r2SCAN with semicore states predicts that an O atom (bonded to 2 In and 1 Zn at 1.97 to 2.16 Å) in amorphous mixed oxide of indium, gallium and zinc in the atomic proportions 1:1:2 (quenched, defect-free, sample ID 8) (remark: such values missed their lab check; a learned potential made the glass) has a ¹⁷O QCC (C_Q) of 3.78 MHz.
r2SCAN+rVV10 on r2SCAN geometries gives the recoil ejection of O from the surface of clean monoclinic ZrO2(-111) surface (velocity given to the outermost O atom at 25° from the outward normal, random unshadowed azimuth, O-Zr bonds to the surface: 2, 1.33 nm² cell, T = 0 K) (remark: not checked against measurements) an energy cost of removing a neutral oxygen atom with all atomic positions fixed of 9.51 eV.
DD-PBE0 on HSE06 geometries gives B on Ga's site next to a vacancy of As in zinc-blende GaAs (space group F-43m) (charge 0, spin 1/2, about Cs symmetry, nucleus: Ga with 4 As at 2.45 to 2.49 Å, 3.92 Å from the atom with the most spin, mean of 2 alike) (remark: this charge is never the stable one) a local spin population from Voronoi analysis of 0.006 electrons.
r2SCAN on HSE06 geometries gives C on N's site next to a vacancy of B in BN (space group F-43m) (charge 0, spin 1, about C3v symmetry, nucleus: B with 4 N at 1.53 to 1.58 Å, 1.53 Å from the atom with the most spin, mean of 6 alike) (remark: in a test radical the isotropic part was over 25% off the all-electron value) an a_iso(¹¹B) of -9.03 MHz and a dipolar hyperfine coupling T of ¹¹B (A∥ = a_iso + 2T) of 1.37 MHz.
ωB97M-V/C-PCM//B3LYP-D4 predicts that aqueous-phase Si–O bond scission via O-attack of NH2OH on the SiO2 model cluster SiF3-OSiH3 (associative attack at 1 molar etchant, with 3 more water molecules included explicitly) (remark: this method missed its lab check) has a Gibbs free energy of the third intermediate (adduct) relative to the separated reactants at 25 °C of -4.5 kJ/mol, a Gibbs free energy of the fourth intermediate (adduct) relative to the separated reactants at 25 °C of 30.6 kJ/mol, a Gibbs free energy at 25 °C of adduct intermediate Int5 referenced to the infinitely separated reactants of 18.1 kJ/mol, a relative free energy of TS6 (Si-O scission, 25 °C, isolated reactants = 0) of 28.6 kJ/mol and a Gibbs free energy of the product complex relative to the separated reactants at 25 °C of -1.3 kJ/mol.
r2SCAN+rVV10 predicts that the etch step (*Ge)2(*GeF)SiF + F(g) → (*Ge)(*GeF)SiF2 + *Ge• (F• breaking the Si-Ge back bond, from the Si side; Ge in place of three of the site's Si neighbours) on Si(100)-(2×1), with one F on each dimer atom (1.18 nm² cell) (remark: this method missed its lab check on barriers; no saddle was found; semilocal DFT tends to lower or remove radicals' barriers) has an activation energy referenced to the starting configuration of the path of 0.00 eV.
ωB97M(2) with measured sublimation enthalpies and rev-vdW-DF2's formation energy of the solid gives the reaction ScCp2Cl(g) + 2 SiH4(g) → ScSi(s) + 2 CpH(g) + SiH3Cl(g) + 3/2 H2(g) (remark: the same calculation in ωB97M-V missed its lab check) a change in enthalpy on reaction, ΔH, at 298 K of 1.84 eV.
PW6B95-D3(BJ)//ωB97X-D3(BJ) gives the protonolysis reaction ReCl5 + (CH3)2NNH2 → Re(CH3N(CH3)NH)Cl4 + HCl in the gas phase (remark: the same calculation in ωB97M-V missed its lab check on transition metals' reaction enthalpies; strong spin-orbit coupling is left out) a molar reaction enthalpy Δ_rH at T = 298 K of -71.5 kJ/mol.
DD-r2SCAN + one-dimensional multiphonon theory with HSE06 coupling predicts that a vanadium atom occupying a silicon lattice site complexed with a carbon vacancy in 4H-silicon carbide (in the hh configuration (C on h, Si on h), M = 0 μB (q = -1) and 1 μB (q = -2), metastable structure at q = -2) (remark: from an extrapolated curve; such values missed their lab check badly, and real capture can be far faster) has an electron capture cross section by direct multiphonon emission at 300 K for the defect in charge state -1 of 1.3e-17 cm².
DFT (r2SCAN) gives an O atom (bonded to 1 In and 2 Ga; 3.75 Å from the defect) at an O vacancy (charge 0; the missing O was bonded to 2 In and 1 Ga; nearest metals Ga at 1.6 Å, In at 1.9 Å, In at 2.6 Å, Ga at 3.1 Å and In at 3.6 Å) in amorphous In-Ga oxide (In:Ga = 2:1) (remark: such values missed their lab check; a learned potential made the glass; the sign means little, as η is near 1) a ¹⁷O QCC (C_Q) of -4.39 MHz and an electric field gradient asymmetry parameter of 0.99.
HSE06 on r2SCAN geometries predicts that an O atom (bonded to 3 In and 1 Ga; 2.70 Å from the defect) at an O vacancy holding one H (charge -1; as H on metal; the missing O was bonded to 3 In and 1 Ga; nearest metals Ga at 1.8 Å, In at 2.2 Å, In at 2.4 Å, In at 2.7 Å and Ga at 2.8 Å) in amorphous indium-gallium oxide (1:2 In:Ga) (remark: such values missed their lab check; a learned potential made the glass; metals trap two of the electrons, and in HSE06 such forms are almost never as stable as charge +1; includes a lasting rearrangement of the glass; the sign means little, as η is near 1) has a ¹⁷O QCC (C_Q) of -1.78 MHz.
ωB97M-V/C-PCM//B3LYP-D4 gives the reaction of the silicon oxynitride model cluster Si(NH2)3-OSiH3 with aqueous H2F3⁻ to break the Si–O bond (associative attack at 1 molar etchant, with 3 more water molecules included explicitly) (remark: this method missed its lab check) a free energy of the pre-reaction complex with respect to the isolated reactants at 25 °C of 17.8 kJ/mol, a Gibbs free energy of the first transition state (Si-F bond formation and H transfer) relative to the separated reactants at 25 °C of 41.4 kJ/mol, a ΔG of the first intermediate (adduct) vs. separated reactants at 25 °C of -27.9 kJ/mol, a relative Gibbs energy of TS2 (2 H transfers, 25 °C, separated reactants = 0) of -0.9 kJ/mol, a relative Gibbs energy of the adduct INT2 (25 °C, separated reactants as zero) of -27.8 kJ/mol and a ΔG(TS3) vs. separated reactants (Si–O formation, H transfer, 25 °C) of 13.6 kJ/mol.
r2SCAN+rVV10 gives an O vacancy near the interface of Al-doped HfO2/SiO2 on Si(001) (2.3 Å into the amorphous SiO2 from interface 2, the first interface of SiO2 with HfO2, total charge 0, reaction: Si-Si + H2 → Si-H + H-Si) (remark: one path at one site in one model; not checked against measurements) an initial-state energy relative to the isolated neutral site and gas-phase H2 of -0.01 eV, a transition-state energy relative to the isolated neutral site and gas-phase H2 of 1.80 eV and an E_FS − E(site⁰) − E(H2, gas) of -0.93 eV.
PW6B95-D3(BJ)//ωB97X-D3(BJ) gives the product complex for the gas-phase abstraction reaction IrH(CO)4 + O → Ir(CO)4 + OH (spin triplet) (remark: not checked against measurements; strong spin-orbit coupling is left out) a ΔH(298 K) relative to separated reactants of -141.6 kJ/mol.
DFT (r2SCAN) predicts that an O atom (bonded to 4 In; 3.74 Å from the defect) at an O vacancy with one H 3.4 Å away (charge -1; as H on metal; the missing O was bonded to 1 In, 1 Ga and 2 Zn; the metals nearest to the vacant site are In at 1.4 Å, In at 2.1 Å, In at 2.1 Å, Zn at 3.0 Å and Ga at 3.4 Å) in amorphous In-Ga-Zn oxide (In:Ga:Zn = 4:2:3) (remark: such values missed their lab check; a learned potential made the glass; metals trap two of the electrons, and in HSE06 such forms are almost never as stable as charge +1) has a ¹⁷O QCC (C_Q) of -1.78 MHz and an electric field gradient asymmetry parameter of 0.85.
hybrid DFT (HSE06) gives an yttrium–vacancy defect pair (Y_{Hf}–V_{O}) in m-hafnium oxide (3-coordinate O site, mean O–Hf bond length 2.08 Å, spin-only moments 0 μB (charge -1) and 1 μB (charge -2)) (remark: the pair isn't bound at some charges; such values missed their lab check) an energy released on relaxing charge state -1 from the equilibrium geometry of charge state -2 to its own of 0.82 eV, a Huang–Rhys factor on the q = -1 potential energy surface, starting from the q = -2 structure of 20, an effective phonon energy ħΩ in charge state -1, along the -1/-2 configuration coordinate of 32 meV and an effective phonon energy ħΩ in charge state -2, along the -1/-2 configuration coordinate of 31 meV.
PBE0-D3(BJ)//ωB97X-D3(BJ) predicts that the gas-phase dissociative electron attachment e⁻ + MoF5(hmds) → MoF4(hmds) + F⁻ (hmds: bis(trimethylsilyl)amido) (remark: not checked against measurements) has a thermochemical onset at 0 K of 0.00 eV.
r2SCAN+rVV10 on rev-vdW-DF2 geometries predicts that an ordered monolayer of the carboxylic acid C7H5F9O2 (R-COOH → RCOO* + ½ H2, R = 1H,1H,2H,2H-perfluorohexyl) on bare W(110) (2.83 molecules per nm², 1 per cell) (remark: this kind of calculation missed its lab check; such changes were mostly too negative; a carboxylate has bent over, and binds through its carbon too) has a Φ_coated − Φ_uncoated of -0.10 eV.
DD-PBE0 on HSE06 geometries gives C on N's site next to Si on N's site in beta-Si3N4 (space group P63/m) (charge -1, spin 1/2, on the N site with 3 Si at a mean 1.73 Å and the N site with 3 Si at a mean 1.73 Å, about C1 symmetry, nucleus: Si with 4 N at 1.69 to 1.73 Å, 2.99 Å from the atom with the most spin) (remark: this charge is never the stable one) a local spin population from Voronoi analysis of 0.012 electrons.
r2SCAN with HSE06 band edges gives interstitial Cu in Si2CN4 (space group Aea2) (remark: a lower state may be missing; such peaks were too low in GaN) an emission peak energy for radiative hole capture in charge state -1 of 2.35 eV.
HSE06 (relaxed in HSE06) predicts that an O vacancy in amorphous In-Sn oxide (In:Sn = 9:1) (mean over sites) (remark: a learned potential made the glass; not checked against measurements) has a lowest vacancy hopping barrier for a single hop in the +2 charge state of 0.58 eV.
DFT (r2SCAN) predicts that an yttrium–vacancy defect pair (Y_{Zr}–V_{O}) in ordered Hf0.5Zr0.5O2 (space group Pc, no. 7) (1Hf+2Zr-coordinated O site (mean 2.11 Å), net spin polarization 0 μB in the -1 charge state and 1 μB in the -2 charge state, -1 state taken in its metastable configuration) (remark: one charge is never the lowest (negative U); the pair isn't bound at some charges; from an extrapolated curve; such barriers missed their lab check, and real ones can be far lower) has a classical electron capture barrier at charge -1 from the configuration coordinate diagram of 0.18 eV and a non-radiative electron-capture barrier by Marcus theory, starting from charge state -1 of 0.18 eV.
rev-vdW-DF2 gives a bilayer of BiTeCl (Te-Bi-Cl from the bottom) in AbC AcB stacking (stacking notation starts at the bottom, capitals mark anions) (remark: not checked against measurements; sensitive to the choice of valence shells) an interlayer spacing d (between the facing atomic planes) of 3.017 Å.
HSE06 on r2SCAN geometries gives an O atom (bonded to 3 In and 1 Zn; 3.36 Å from the defect) at an O vacancy holding two H (charge 0; as two H on metals; the missing O was bonded to 4 In; nearest metals In at 2.1 Å, In at 2.2 Å, In at 2.5 Å, In at 2.5 Å and Ga at 3.6 Å) in amorphous mixed oxide of indium, gallium and zinc in the atomic proportions 3:1:2 (remark: such values missed their lab check; a learned potential made the glass) a ¹⁷O QCC (C_Q) of -2.54 MHz.
DFT (r2SCAN) predicts that a Zn atom (bonded to 4 O; 3.15 Å from the defect) at an O vacancy holding one H (charge -1; as H on metal; the missing O was bonded to 4 In; nearest metals In at 1.7 Å, In at 1.8 Å, In at 2.2 Å, In at 2.4 Å and Zn at 3.2 Å) in amorphous In-Ga-Zn oxide (In:Ga:Zn = 5:1:3) (remark: not checked against measurements; a learned potential made the glass; it may ionize in a larger cell; metals trap two of the electrons, and in HSE06 such forms are almost never as stable as charge +1; without the cell's charged background, about 0.2 eV higher per unit of positive charge; with the core hole its sign may differ) has a Zn 1s XPS binding energy shift (initial-state approximation) referenced to the mean of all Zn sites in the defect-free film of -0.13 eV and an initial-state Zn 1s core-level binding energy shift relative to the same atom in the defect-free structure of 0.00 eV.
rev-vdW-DF2 predicts that an ordered monolayer of the phosphonic acid C18H39O3P (R-PO(OH)2 → RPO3H* + ½ H2, R = octadecyl) on (0001) face of bare titanium (surface density 3.37 molecules per nm², 1 in each cell) (remark: not checked against measurements; r2SCAN+rVV10's magnetism here may be an artefact; a packing with broken molecules is lower, so the layer may not last; without spin, though the layer may be magnetic) has a monolayer formation energy per molecule from the uncoated substrate and the vapor (negative values favorable) of -5.26 eV and a monolayer formation energy per unit area from the uncoated surface and the gas (negative if favourable) of -17.7 eV/nm².
r2SCAN+rVV10 gives the ligand transfer F* + MoO2Cl2 → Cl* + MoO2FCl, which hands Cl to a top Li atom (originally bonded to 5 F) on LiF(100) (1.18 nm² cell) a zero-point correction to the adsorption energy before reaction of 0.02 eV and a ZPVE correction to ΔE_rxn (separated products relative to separated reactants) of 0.00 eV.
DFT-PBEsol gives gallium-doped tetragonal ZrO2 (space group P42/nmc) with Ga on 6.25% of its cation sites and compensating vacancies on 1.56% of its O sites (-3% biaxial strain relative to the polar phase's (111) plane, lowest-energy orientation for this phase, one Zr30Ga2O63 SQS cell) (remark: the same calculation in r2SCAN+rVV10 missed its lab check) an energy relative to the antipolar Pbca film of -58.5 meV per formula unit.
harmonic transition-state theory on RPBE//rev-vdW-DF2 gives the reaction CH3CH2I* → CH3CHI* + H* on Ru(0001) precovered with 5.9 CH3 per nm² (1.02 nm² cell) (remark: an adsorbed state may be short-lived; the barrier may be too high, as the path starts above the reactants' lowest state) a common logarithm of the rate constant of the back reaction in s⁻¹ per site, at 300 °C and unit coverages of 7.0.
G0W0@ωB97X-D3(BJ)//ωB97X-D3(BJ) predicts that gaseous InF3 (name: indium trifluoride) (remark: not checked against measurements) has an IE of occupied level 2, numbered from the top with degenerate levels merged of 14.6 eV, an IE of occupied level 3, numbered from the top with degenerate levels merged of 15.1 eV, an IE of occupied level 4, numbered from the top with degenerate levels merged of 15.4 eV, an IE of occupied level 5, numbered from the top with degenerate levels merged of 16.9 eV, an IE of occupied level 6, numbered from the top with degenerate levels merged of 27.1 eV and an IE of occupied level 7, numbered from the top with degenerate levels merged of 35.9 eV.
B3LYP-D4/C-PCM gives the second intermediate in the aqueous cleavage of the Si-O bond of Si(OSiH3)F2-OSiH3 (a cluster model of SiO2) by water (2 further explicit waters, in pure water, associative path; at this point: adduct) a length of the Si–O bond to the leaving group of 1.657 Å.
rev-vdW-DF2 predicts that the reaction SiBr3N(CH3)2* → N(CH3)2* + SiBr3* on Mo/Si-terminated tetragonal MoSi2(110) (remark: not checked against measurements; an adsorbate has partly split) has a reaction energy with each species adsorbed separately of -0.19 eV.